Simulation summary

At the r²SCAN level, potassium hexafluoroiridate(IV) (P-3m1) shows an energy separation to the next valence band of the same spin of 0.00 eV.

According to r²SCAN+rVV10, Rb3Pb2USe6 (C2/m) has an energy separation to the next valence band of the same spin of 0.05 eV.

At the r²SCAN level, Ac3NpP2N8 (P-3m1) shows an energy separation to the next valence band of the same spin of 0.53 eV.

At the r²SCAN+U level, Gd2NiO4 (I4/mmm) shows an energy separation to the next valence band of the same spin of 0.70 eV.

According to r²SCAN+U, Cu2Ti3Nb(PO4)6 (R3) has an energy separation to the next valence band of the same spin of 0.08 eV and an energy separation between the spin-up and spin-down valence-band maxima of 0.14 eV.

According to r²SCAN+U, BaMn2Ti2O7 (Imm2) has an energy separation to the next valence band of the same spin of 0.46 eV.

At the r²SCAN+U level, CoTiF6 (R-3) shows an energy separation to the next valence band of the same spin of 0.00 eV.

At the r²SCAN+rVV10 level, PbGa2NpBr8 (P2/m) shows an energy separation to the next valence band of the same spin of 0.07 eV.

At the r²SCAN+rVV10 level, CsHgAl2I8 (P-3) shows an energy separation to the next valence band of the same spin of 1.31 eV.

At the r²SCAN level, CsNa2NpF6 (R3) shows an energy separation to the next valence band of the same spin of 0.12 eV.

According to r²SCAN+rVV10, LiTl2RuCl6 (P-3m1) has an energy separation to the next valence band of the same spin of 0.00 eV.

At the r²SCAN+U level, KLiMn(CO3)(PO4) (P21) shows an energy separation to the next valence band of the same spin of 0.00 eV.